Computed values

Cu9Al3Sn in P-43m
functional: r2SCAN
mass density: 7.59 g/cc
energy relative to competing phases: 55 meV atom⁻¹
atomization energy per atom: 3.90 eV per atom
total density of states (TDOS) at E_F: 0.18 per eV per atom